Computed values

When Co diffusing by the vacancy mechanism in ScAl (space group Pm-3m, #221) (on Al's site, paired with a vacancy of Al) is calculated with PBEsol on r2SCAN geometries (remark: not checked against measurements; the whole cell distorts, so it may depend on the cell's size; an upper bound; activation energies built on it missed their lab check), the migration barrier in all three dimensions is 2.54 eV and the highest transition-state energy among the impurity hops, referenced to the ground-state impurity–vacancy complex is 2.17 eV.